* indium gallium oxide (amorphous, 1 In per 5 Ga), O atom (bonded to 3 Ga; 2.62 Å from the defect) at interstitial H (charge -1; as a hydroxyl; nearest metals Ga at 2.3 Å, Ga at 2.5 Å, Ga at 2.6 Å, Ga at 2.7 Å and Ga at 2.7 Å): HSE06 on r2SCAN geometries (remark: such values missed their lab check; a learned potential made the glass; metals trap two of the electrons, and in HSE06 such forms are almost never as stable as charge +1; includes a lasting rearrangement of the glass) ¹⁷O quadrupolar coupling constant C_Q 7.52 MHz
* amorphous In-Ga-Zn oxide (In:Ga:Zn = 2:3:1), O atom (bonded to 2 Ga and 1 Zn; 2.89 Å from the defect) at an O vacancy (charge 0; the missing O was bonded to 2 In and 2 Ga; nearest metals Ga at 1.7 Å, In at 1.9 Å, Ga at 2.6 Å, In at 2.7 Å and Ga at 3.6 Å): LAK on r2SCAN geometries (remark: such values missed their lab check; a learned potential made the glass) ¹⁷O quadrupolar coupling constant C_Q 5.86 MHz
* amorphous In-Ga oxide (In:Ga = 2:1), O atom (bonded to 2 In and 1 Ga; 2.38 Å from the defect) at interstitial H (charge -1; as a hydroxyl; nearest metals Ga at 2.4 Å, In at 2.7 Å, In at 2.8 Å, Ga at 2.8 Å and In at 3.0 Å): LAK on r2SCAN geometries (remark: such values missed their lab check; a learned potential made the glass; it may ionize in a larger cell; metals trap two of the electrons, and in HSE06 such forms are almost never as stable as charge +1) ¹⁷O quadrupolar coupling constant C_Q 3.65 MHz
* InGaZnO4 with an amorphous structure, O atom (bonded to 1 In and 2 Ga; 2.81 Å from the defect) at an O vacancy with one H 2.6 Å away (charge -1; as H on metal; the missing O was bonded to 1 In, 1 Ga and 1 Zn; the metals nearest to the vacant site are In at 1.5 Å, Ga at 1.6 Å, Ga at 2.6 Å, Ga at 3.5 Å and Ga at 3.6 Å): r2SCAN (remark: such values missed their lab check; a learned potential made the glass; the structure isn't a minimum in HSE06; metals trap two of the electrons, and in HSE06 such forms are almost never as stable as charge +1) ¹⁷O quadrupolar coupling constant C_Q 3.35 MHz, quadrupolar asymmetry parameter η_Q 0.88
* amorphous multicomponent oxide with In, Ga and Zn cations in a mole ratio of 10:1:1, O atom (bonded to 3 In and 1 Zn; 2.82 Å from the defect) at an O vacancy (charge 0; the missing O was bonded to 3 In and 1 Ga; nearest metals Ga at 1.5 Å, In at 2.2 Å, In at 2.2 Å, In at 2.8 Å and In at 3.6 Å): LAK on r2SCAN geometries (remark: such values missed their lab check; a learned potential made the glass; the structure isn't a minimum in HSE06; includes a lasting rearrangement of the glass) ¹⁷O quadrupolar coupling constant C_Q -1.07 MHz
* indium zinc oxide (amorphous, 1 In per 5 Zn), O atom (bonded to 4 Zn; 3.21 Å from the defect) at interstitial H (charge +1; as a hydroxyl; nearest metals Zn at 2.2 Å, Zn at 2.3 Å, Zn at 2.4 Å, Zn at 2.5 Å and Zn at 2.6 Å): r2SCAN (remark: such values missed their lab check; a learned potential made the glass) ¹⁷O quadrupolar coupling constant C_Q 3.91 MHz, quadrupolar asymmetry parameter η_Q 0.30
* gallium zinc oxide (amorphous, 1 Ga per 5 Zn), O atom (bonded to 1 Ga and 3 Zn; 3.70 Å from the defect) at interstitial H (charge +1; as a hydroxyl; nearest metals Zn at 2.4 Å, Zn at 2.5 Å, Zn at 2.5 Å, Zn at 2.6 Å and Zn at 2.8 Å): LAK on r2SCAN geometries (remark: such values missed their lab check; a learned potential made the glass; includes a lasting rearrangement of the glass) ¹⁷O quadrupolar coupling constant C_Q 2.27 MHz
* indium gallium oxide (amorphous, 1 In per 2 Ga), O atom (bonded to 1 In and 2 Ga; 3.34 Å from the defect) at an O vacancy (charge +2; the missing O was bonded to 1 In and 2 Ga; nearest metals Ga at 1.7 Å, Ga at 2.0 Å, In at 2.5 Å, Ga at 3.0 Å and Ga at 3.0 Å): r2SCAN (remark: such values missed their lab check; a learned potential made the glass) ¹⁷O quadrupolar coupling constant C_Q 6.27 MHz, quadrupolar asymmetry parameter η_Q 0.46
* amorphous multicomponent oxide with In, Ga and Zn cations in a mole ratio of 1:3:2, O atom (bonded to 3 Ga; 2.75 Å from the defect) at interstitial H (charge -1; as H on metal; nearest metals In at 1.9 Å, Ga at 1.9 Å, Zn at 2.0 Å, Ga at 3.1 Å and Ga at 3.3 Å): LAK on r2SCAN geometries (remark: such values missed their lab check; a learned potential made the glass; usually not the lowest form at this charge) ¹⁷O quadrupolar coupling constant C_Q 5.45 MHz
* gallium zinc oxide (amorphous, 5 Ga per 1 Zn), O atom (neighbours Ga at 1.88 Å (which has 4 O), Ga at 1.94 Å (3 O), Ga at 1.94 Å (5 O), Zn at 2.47 Å (5 O); 2.66 Å from the defect) at interstitial H (charge -1; as H on metal; nearest metals Ga at 1.5 Å, Zn at 2.1 Å, Ga at 2.5 Å, Ga at 2.8 Å and Ga at 2.9 Å): LAK on r2SCAN geometries (remark: such values missed their lab check; a learned potential made the glass; usually not the lowest form at this charge) ¹⁷O quadrupolar coupling constant C_Q 3.78 MHz, quadrupolar asymmetry parameter η_Q 0.25
* amorphous multicomponent oxide with In, Ga and Zn cations in a mole ratio of 3:2:1, O atom (bonded to 2 In and 1 Ga; to 2 In and 2 Ga without the defect; 3.37 Å from the defect) at interstitial H (charge -1; as a hydroxyl; nearest metals Ga at 2.4 Å, In at 2.8 Å, In at 3.0 Å, In at 3.2 Å and Ga at 3.2 Å): HSE06 on r2SCAN geometries (remark: such values missed their lab check; a learned potential made the glass; it may ionize in a larger cell; metals trap two of the electrons, and in HSE06 such forms are almost never as stable as charge +1; includes a lasting rearrangement of the glass) ¹⁷O quadrupolar coupling constant C_Q -5.09 MHz
* amorphous In-Ga-Zn oxide (In:Ga:Zn = 1:4:1), O atom (bonded to 1 In and 2 Ga; to 2 In and 2 Ga without the defect; 2.48 Å from the defect) at interstitial H (charge -1; as a hydroxyl; nearest metals Ga at 2.4 Å, In at 2.4 Å, Ga at 2.5 Å, Zn at 2.6 Å and Ga at 2.7 Å): LAK on r2SCAN geometries (remark: such values missed their lab check; a learned potential made the glass; metals trap two of the electrons, and in HSE06 such forms are almost never as stable as charge +1) ¹⁷O quadrupolar coupling constant C_Q 4.59 MHz
* amorphous multicomponent oxide with In, Ga and Zn cations in a mole ratio of 2:1:2, O atom (bonded to 1 In and 3 Zn at 1.96 to 2.10 Å), defect-free, quenched sample 6: r2SCAN (remark: such values missed their lab check; a learned potential made the glass) ¹⁷O quadrupolar coupling constant C_Q 2.69 MHz, quadrupolar asymmetry parameter η_Q 0.45
* amorphous multicomponent oxide with In, Ga and Zn cations in a mole ratio of 2:1:3, O atom (bonded to 1 In, 1 Ga and 2 Zn; 2.89 Å from the defect) at an O vacancy holding one H (charge +1; as H on metal; the missing O was bonded to 3 In and 1 Zn; nearest metals In at 2.0 Å, Zn at 2.3 Å, In at 2.4 Å, In at 2.5 Å and Zn at 2.8 Å): r2SCAN (remark: such values missed their lab check; a learned potential made the glass) ¹⁷O quadrupolar coupling constant C_Q -2.35 MHz, quadrupolar asymmetry parameter η_Q 0.42
* amorphous Ga-Zn oxide (Ga:Zn = 2:1), O atom (bonded to 3 Ga; 3.79 Å from the defect) at interstitial H (charge +1; as a hydroxyl; nearest metals Ga at 2.3 Å, Ga at 2.4 Å, Ga at 2.6 Å, Zn at 2.6 Å and Zn at 3.0 Å): r2SCAN (remark: such values missed their lab check; a learned potential made the glass) ¹⁷O quadrupolar coupling constant C_Q 5.81 MHz, quadrupolar asymmetry parameter η_Q 0.41
* In2O3 with an amorphous structure, O atom (bonded to 4 In; 3.12 Å from the defect) at an O vacancy holding one H (charge +1; as H on metal; the missing O was bonded to 4 In; nearest metals In at 2.0 Å, In at 2.3 Å, In at 2.4 Å, In at 2.8 Å and In at 4.0 Å): r2SCAN (remark: such values missed their lab check; a learned potential made the glass) ¹⁷O quadrupolar coupling constant C_Q 3.28 MHz, quadrupolar asymmetry parameter η_Q 0.38
* amorphous multicomponent oxide with In, Ga and Zn cations in a mole ratio of 3:1:1, O atom (bonded to 2 In, 1 Ga and 1 Zn; 2.96 Å from the defect) at an O vacancy with one H 3.9 Å away (charge -1; as H on metal; the missing O was bonded to 2 In and 1 Zn; the metals nearest to the vacant site are Ga at 1.1 Å, Zn at 1.8 Å, Zn at 2.0 Å, In at 3.3 Å and Zn at 3.4 Å): HSE06 on r2SCAN geometries (remark: such values missed their lab check; a learned potential made the glass; it may ionize in a larger cell; metals trap two of the electrons, and in HSE06 such forms are almost never as stable as charge +1) ¹⁷O quadrupolar coupling constant C_Q -3.16 MHz
* indium zinc oxide (amorphous, 5 In per 1 Zn), O atom (bonded to 3 In at 2.08 to 2.15 Å), defect-free, quenched sample 6: HSE06 on r2SCAN geometries (remark: such values missed their lab check; a learned potential made the glass; the sign means little, as η is near 1) ¹⁷O quadrupolar coupling constant C_Q 2.88 MHz
* amorphous multicomponent oxide with In, Ga and Zn cations in a mole ratio of 1:1:4, O atom (bonded to 1 In and 3 Zn; 3.91 Å from the defect) at an O vacancy (charge +2; the missing O was bonded to 1 Ga and 3 Zn; nearest metals Ga at 1.8 Å, Zn at 2.0 Å, Zn at 2.3 Å, Zn at 2.5 Å and Ga at 2.9 Å): r2SCAN (remark: such values missed their lab check; a learned potential made the glass) ¹⁷O quadrupolar coupling constant C_Q 2.35 MHz, quadrupolar asymmetry parameter η_Q 0.50
* indium zinc oxide (amorphous, 1 In per 3 Zn), O atom (bonded to 1 In and 3 Zn at 1.87 to 2.23 Å), defect-free, quenched sample 7: HSE06 on r2SCAN geometries (remark: such values missed their lab check; a learned potential made the glass; the sign means little, as η is near 1) ¹⁷O quadrupolar coupling constant C_Q -2.76 MHz
* amorphous multicomponent oxide with In, Ga and Zn cations in a mole ratio of 1:1:2, O atom (bonded to 3 In and 1 Ga at 1.89 to 2.39 Å), defect-free, quenched sample 7: r2SCAN (remark: such values missed their lab check; a learned potential made the glass) ¹⁷O quadrupolar coupling constant C_Q 2.12 MHz, quadrupolar asymmetry parameter η_Q 0.43
* gallium zinc oxide (amorphous, 1 Ga per 1 Zn), O atom (bonded to 2 Ga and 1 Zn; 3.38 Å from the defect) at interstitial H (charge -1; as H on metal; nearest metals Zn at 1.6 Å, Zn at 1.8 Å, Ga at 3.1 Å, Ga at 3.1 Å and Zn at 3.3 Å): LAK on r2SCAN geometries (remark: such values missed their lab check; a learned potential made the glass; usually not the lowest form at this charge) ¹⁷O quadrupolar coupling constant C_Q 5.35 MHz
* indium zinc oxide (amorphous, 1 In per 1 Zn), O atom (bonded to 3 In and 1 Zn; 2.95 Å from the defect) at an O vacancy with one H 2.0 Å away (charge -1; as H on metal; the missing O was bonded to 3 In and 1 Zn; the metals nearest to the vacant site are Zn at 1.5 Å, In at 2.0 Å, In at 2.3 Å, In at 2.8 Å and In at 3.0 Å): r2SCAN (remark: such values missed their lab check; a learned potential made the glass; it may ionize in a larger cell; metals trap two of the electrons, and in HSE06 such forms are almost never as stable as charge +1) ¹⁷O quadrupolar coupling constant C_Q -1.03 MHz, quadrupolar asymmetry parameter η_Q 0.17
* amorphous In-Ga oxide (In:Ga = 1:1), O atom (bonded to 2 In and 1 Ga at 1.84 to 2.14 Å), defect-free, quenched sample 7: HSE06 on r2SCAN geometries (remark: such values missed their lab check; a learned potential made the glass) ¹⁷O quadrupolar coupling constant C_Q 5.60 MHz